DFT results

We ran revTPSS on Al2 Rh1 W1 (space group Cmmm) and found that its theoretical E_gap is 0.00 eV.
When the (001) surface of Au2Pd3Sn2 (space group C2/m) (13.0 Å film) is calculated with SOGGA, the theoretical E_gap is 0.00 eV.
We ran HSE06 on a Co2 Cu1 F8 Sr1(0 1 0) slab (space group Cmmm) (d_slab = 10.8 Å) and found that its theoretical E_gap is 2.04 eV.
When the (100) surface of TiCo4Ge6 (space group I-42m) (9.1 Å film) is calculated with HSE06, the theoretical E_gap is 0.00 eV.
When Al4 Co3 Cu1 (space group P4/mmm) is calculated with BEEF-vdW, the theoretical E_gap is 0.00 eV.
We ran HISS on Pd3 Se4 (space group C2/m) and found that its theoretical E_gap is 0.00 eV.
When a (10-11) film of Pt2PdIn4 (about 7 Å thick (on the ordered crystal's own axes), with Mg for the outermost In) is calculated with r2SCAN, the theoretical E_gap is 0.00 eV.
When a Cl4 K1 Tl1(0 0 1) slab (space group I41/a) (d_slab = 11.3 Å) is calculated with PBEsol+D3(BJ), the theoretical E_gap is 2.55 eV.
We ran HISS on YScAs (space group P4/nmm) and found that its theoretical E_gap is 0.00 eV.
We ran HSEsol on Cd3 Ga3 V1 (space group R-3m) and found that its theoretical E_gap is 0.00 eV.
We ran SCAN on a Ge1 Si3(0 0 1) slab (space group Pmmn) (21.9 Å slab, dangling bonds saturated with H) and found that its theoretical E_gap is 1.01 eV.
We ran HISS on an Al1 B1 Ta1(1 0 0) slab (space group Cmcm) (d_slab = 4.9 Å) and found that its theoretical E_gap is 0.00 eV.
We ran HISS on a thin film exposing the (001) face of C1 Zr2 (approx. thickness 9 Å, Ti instead of the outermost Zr) and found that its theoretical E_gap is 0.00 eV.
We ran HSE06 on an Al2 Au2 Y1(1 0 0) slab (space group I4/mmm) (d_slab = 8.2 Å) and found that its theoretical E_gap is 0.00 eV.
We ran LDA on Ba1 Bi2 Li2 Sr1 Te6 (space group Pm) and found that its theoretical E_gap is 1.08 eV.
When a La2 O6 U1(11-20) slab (space group P-3m1) (d_slab = 3.9 Å) is calculated with r2SCAN, the theoretical E_gap is 2.27 eV.